At the HSE level, triclinic FeVSb2O8F2 in P-1 shows a highest spin magnetic moment among all atomic sites of 2.807 μ_B. At the PBEsol+D3 level, orthorhombic ErSBr in Pmmn shows a highest spin magnetic moment among all atomic sites of 2.890 μ_B.